Simulation summary

Mo5Si3 (#140), Si interstitial (Si_i); r²SCAN + transition-state theory with r²SCAN vibrations (remark: this method missed its lab check on diffusion in compounds); log10 D_d ∥ c (defect diffusivity in cm²/s, T = 300 °C) -5.2
Au adatom on Al-terminated fluorite AuAl2(111), without reconstruction, thermodynamically most stable termination; PBEsol + transition-state theory with r²SCAN vibrations (remark: the same calculation in r2SCAN missed its lab check on pure metals' adatoms; this ideal face wouldn't be stable in equilibrium); decimal logarithm of the defect diffusivity in cm²/s at 300 °C -10.9; log10 of the surface diffusion coefficient for mass transport times layer thickness, δD_s in cm³/s, at 100 °C for the stoichiometric crystal -27.9; log10 of the surface diffusion coefficient for mass transport times layer thickness, δD_s in cm³/s, at 300 °C for the stoichiometric crystal -21.8; log10 of the surface diffusion coefficient for mass transport times layer thickness, δD_s in cm³/s, at 400 °C for the stoichiometric crystal -20.1